Calculations on ordered In<sub>0.5</sub>Ga<sub>0.5</sub>Bi(110) (space group I-42d) (9.2 Å film) with DFT (r2SCAN) yield a surface energy of 0.35 J m-2.

Calculations on the (10-10) face of RuB (ruthenium boride) (space group P6<sub>3</sub>/mmc) (12.3 Å film) with SevenNet-l3i5 (machine-learned potential) yield a surface energy of 2.04 J m-2.

Calculations on a neutral Al interstitial in Ag3Al5 (space group P2/m) (32-atom cell) with MS-PBEl yield a D(E) averaged from about 0.4 eV below to about 0.4 eV above E<sub>F</sub> of 0.286 states/eV per atom.

Calculations on a neutral Pt-on-Ru antisite in RuPt4Pd (space group P4/mmm) (54-atom cell) with hybrid DFT (HSE06) yield a D(E) averaged from about 0.4 eV below to about 0.4 eV above E<sub>F</sub> of 0.945 states/eV per atom.

Calculations on MnPdCo3Ni3 (space group Pm) with optB86b-vdW yield a magnetic moment of 1.35 Bohr magnetons per atom.

Calculations on MgRh4Ge6 (space group I-42m) with optPBE-vdW (remark: doubtful: it includes the strain energy of another functional's geometry) yield a ΔE<sub>f</sub> of -0.40 eV atom⁻¹.

With DFT (r2SCAN), we obtain for a neutral molybdenum vacancy defect (site 4 of 4) in TiNbMo<sub>6</sub> intermetallic (space group Amm2) (32-atom cell) an average outward breathing displacement of the defect's nearest neighbours of -0.033 Å and a largest displacement of a host atom of 0.082 Å.

With DFT (r2SCAN), we obtain for Ag substituting for Cd (site 3 of 4) in Cd4HgZnSe6 (space group P3m1) (1 in 16) an a-axis length of 4.267 Å, a unit-cell edge length c of 21.17 Å, an average distance from the dopant site to its 4 nearest neighbors of 2.602 Å and a change in average atomic volume of -0.478 %.